When Na2Si2O5 (space group Ccc2) is calculated with DFT-r2SCAN (remark: doubtful), the hole eff. mass (directional harmonic avg.) is 3.908 m_e. When monoclinic GeSiO4 (space group P2_1) ((001)-plane biaxial strain: +3%) is calculated with DFT (LDA) (remark: doubtful), the hole eff. mass (directional harmonic avg.) is 2.721 m_e and the E_strain is 2.332 meV/atom. We ran mBJ on ScInAlN3 (space group P3m1) and found that its hole eff. mass (directional harmonic avg.) is 0.790 m_e. We ran DFT (LDA) on monoclinic Mo4Se5Te3 (space group Pm) and found that its hole eff. mass (directional harmonic avg.) is 1.375 m_e. When tetragonal Li2SnWO6 (space group P4/m) (pressure: 5 GPa) is calculated with DFT-PBEsol, the hole eff. mass (directional harmonic avg.) is 1.716 m_e. When W2Mo2S7Se (space group P3m1) (-0.5% biaxial strain in the (0001) plane) is calculated with GFN1-xTB (tight binding), the hole eff. mass (directional harmonic avg.) is 0.820 m_e, the E_strain is 0.569 meV/atom and the half-trace of the in-plane stress tensor (compression negative) is -1.055 GPa. When GeSi3 (space group Cm) (-2% uniaxial strain along [001]) is calculated with DFT-PBE, the hole eff. mass (directional harmonic avg.) is 0.267 m_e, the E_strain is 3.286 meV/atom and the stress along the uniaxial loading direction (positive for tension) is -2.326 GPa. We ran DFT-PBEsol on monoclinic InGa5P3As3 (space group Pm) and found that its hole eff. mass (directional harmonic avg.) is 0.124 m_e. We ran TASK on trigonal In3GaTe4 (space group P3m1) ((0001)-plane biaxial strain: -3%) and found that its hole eff. mass (directional harmonic avg.) is 0.320 m_e. When Rb4IrAuC4 (space group P-3m1) is calculated with optB88-vdW, the hole eff. mass (directional harmonic avg.) is 0.656 m_e. When tetragonal BaCdAsF (space group P4/nmm) is calculated with DFT-r2SCAN, the hole eff. mass (directional harmonic avg.) is 0.424 m_e. When trigonal MgZnO2 (space group P3m1) is calculated with PW91, the hole eff. mass (directional harmonic avg.) is 0.860 m_e. We ran DFT-r2SCAN on rhombohedral GeSi6C7 (space group R3m) (with the lattice vectors of SnSi6C7) and found that its hole eff. mass (directional harmonic avg.) is 0.562 m_e. We ran DFT-PBEsol on monoclinic InAl2GaPAs3 (space group Pm) ((001)-plane biaxial strain: +1.5%) and found that its hole eff. mass (directional harmonic avg.) is 0.150 m_e and its E_strain is 4.123 meV/atom. When trigonal Sc5BN6 (space group P3m1) is calculated with DFT (LDA) (remark: doubtful), the hole eff. mass (directional harmonic avg.) is 2.840 m_e. When tetragonal BaCaSn2O6 (space group P4/mmm) is calculated with DFT-r2SCAN (remark: doubtful), the hole eff. mass (directional harmonic avg.) is 1.039 m_e.